DFT results

r2SCAN+U+rVV10 predicts that monoclinic NiSO4 (space group No. 11) (600 K) has a κ_lat of 3.0 W m⁻¹ K⁻¹, a κ_lat without phonon-isotope scattering of 3.0 W m⁻¹ K⁻¹, a lattice thermal conductivity including grain-boundary scattering (100 nm grains) of 2.6 W m⁻¹ K⁻¹, a lattice thermal diffusivity α_L of 0.97 mm²/s, a ρc_v of 3.11 MJ/(m³ K) and a heat-capacity-weighted phonon–phonon linewidth in per cent of frequency of 4.2.

DFT-r2SCAN gives orthorhombic Ti2GeSi3 (space group No. 59) a TCR at 300 K of 0.43 % per K, a 77 K resistivity of 1.4 micro-ohm cm, a 8 nm wire resistivity at 300 K along the best of three axes of 33 micro-ohm cm, a current-weighted electron mean free path at 300 K of 14 nm, a Drude relaxation time at 300 K of 28 fs and a carrier thermal conductivity at 300 K according to the Wiedemann–Franz law of 38 W m⁻¹ K⁻¹.

DFT-r2SCAN predicts that rhombohedral PtPdSr2O6 (space group No. 148) has a square root of the c-axis mean-square displacement (MSD) of O at 298 K of 0.163 Å and a √⟨u_⊥c²⟩ of O at 298 K of 0.108 Å.

r2SCAN and r2SCAN+rVV10 predicts that orthorhombic Ga2BaSe2S2 (space group No. 66) has a high-frequency dielectric constant ε_∞ of 5.06, an ionic dielectric constant ε_ion of 3.69, a n of 2.25, a refractive index anisotropy (Δn) of 0.288, a sub-gap reflectivity R of 0.148 and an electronic polarisability of 26.0 Å³ per formula unit.

r2SCAN+U predicts that rhombohedral Cr2GaScO6 (space group No. 146) (remark: without LO-TO splitting) has a maximum zone-center phonon frequency (no LO-TO splitting) of 672 cm^-1.

r2SCAN+U predicts that tetragonal V2AlO4 (space group No. 141) (remark: has imaginary modes; may be too low, without LO-TO splitting) has a highest phonon frequency ω_max of 772 cm^-1.

r2SCAN with spin–orbit coupling predicts that holes in hexagonal PbCdCa (space group No. 189) (remark: The undoped crystal's own electrons and holes change the coefficient by 10 μV/K or more up to 10²⁰ per cm³ at 300 K, up to 10²¹ at 600 K and up to 10²¹ at 900 K, and the second set's often at heavier doping and lower temperature too. Those values, of which some even have their sign reversed, hang on the overlap, and on giving electrons and holes the same relaxation time. r2SCAN can close a real gap. HSE06 gives these bands no gap) has a Seebeck coefficient S at T = 300 K and doping concentration 1e+18 cm⁻³ of -28 uV/K, a Seebeck coefficient S at T = 300 K and doping concentration 1e+19 cm⁻³ of -28 uV/K, a Seebeck coefficient S at T = 300 K and doping concentration 1e+20 cm⁻³ of -31 uV/K and a Seebeck coefficient S at T = 300 K and doping concentration 1e+21 cm⁻³ of 2 uV/K.

HSE06 with spin–orbit coupling gives Sr3LaP3 (space group P213) an intrinsic σ/τ at 900 K of 0.00013 ×10¹⁸ per Ω m s.

r2SCAN with spin–orbit coupling gives tetragonal ZnCuAgSiTe4 (space group No. 82) (remark: The undoped crystal's own electrons and holes change the coefficient by 10 μV/K or more up to 10¹⁹ per cm³ at 600 K and up to 10¹⁹ at 900 K, and the second set's often at heavier doping and lower temperature too. Those values, of which some even have their sign reversed, hang on the gap, and on giving electrons and holes the same relaxation time. r2SCAN usually makes a gap too narrow. HSE06 gives these bands a gap of 0.79 eV) an intrinsic a-axis thermopower at 300 K of -254 uV/K, an intrinsic a-axis thermopower at 600 K of -181 uV/K, an intrinsic a-axis thermopower at 900 K of -134 uV/K, a S_c (undoped, 300 K) of -290 uV/K, a S_c (undoped, 600 K) of -123 uV/K and a S_c (undoped, 900 K) of -59 uV/K.

DFT-r2SCAN gives monoclinic V2Cu3O8 (space group No. 14) (300 K) a median speed of the phonons responsible for heat conduction along the hardest heat-flow direction of 1.5 km/s and a median heat-carrier lifetime in the least thermally conductive direction of 11 ps.

DFT-r2SCAN gives monoclinic Sc2Se3 (space group No. 12) a Fröhlich polaron coupling constant for holes of 1.01, a hole polaron stabilization energy of 36 meV, a hole effective mass including the polaron correction of 0.59 mₑ and a mean longitudinal optical phonon energy of 35 meV.

r2SCAN+rVV10 predicts that orthorhombic ZnDyRbTe3 (space group No. 63) has a specific heat capacity at constant volume c_V (T = 298 K) of 0.210 kJ/(kg K).

DFT-r2SCAN predicts that orthorhombic AlMgON (space group No. 29) has a maximum Pockels coefficient r_max of 2.64 pm/V, a largest EO figure of merit n³r of 18.2 pm/V and a largest n³r divided by the dielectric constant along the field of 2.31 pm/V.

DFT-r2SCAN predicts that tetragonal Al4BaAs2O12 (space group No. 87) has an average self-force constant of Ba of 94 N/m, an average self-force constant of Al of 341 N/m, an average self-force constant of As of 613 N/m and an average self-force constant of O of 291 N/m.

DFT-r2SCAN gives cubic Mg6SiO8 (space group No. 225) (600 K) a median phonon MFP for thermal transport of 15 nm, a median speed of heat-carrying phonons of 5.6 km/s and a τ_median of heat-conducting phonons of 2.4 ps.

DFT-r2SCAN gives La15GdO24 (space group C2) a highest phonon frequency ω_max of 536 cm^-1, a highest zone-centre LO frequency of 531 cm^-1, a centroid of the phonon DOS of 255 cm^-1, a first-moment Debye temperature of 490 K, a width of the widest forbidden frequency range between phonon bands of 76 cm^-1 and a vibrational zero-point energy of 47.5 meV/atom.